DFT results

At the DFT (r2SCAN) level, the PtAu$_{7}$ (110) surface (No. 225) shows a work function of 5.14 eV. At the derived from AMSET without the carriers' screening of phonons (r2SCAN's bands fitted to HSE06's, with spin-orbit coupling), and from the phonons' Boltzmann equation (r2SCAN) level, monoclinic Cu$_{2}$SiS$_{3}$ shows a maximum n-type thermoelectric figure of merit at 600 K (κ$_{L}$ scaled from 300 K) of 0.152. According to DFT (r2SCAN), MgPd$_{5}$P (No. 123) has an rms electron velocity at the Fermi level of 6.41 10⁵ m/s, an ω$_{p}$,a of 3.89 eV, a b-axis plasma frequency of 3.89 eV and a ħω_p,c of 4.84 eV. According to DFT (r2SCAN), Zr4SiC2 (Cmcm) has a relative width of the superconducting gap distribution on the Fermi surface in r2SCAN, with any spin-orbit coupling correction of 48 %, a clean-limit London penetration depth (r2SCAN, with any spin-orbit correction) of 75 nm, an intrinsic coherence length ξ$_{0}$ (r²SCAN, SOC-corrected where applicable) of 396 nm, a λ⟨ω²⟩ (r2SCAN, with any SOC correction) of 562 meV² and a logarithmic average phonon frequency ω$_{log}$ of 26.9 meV.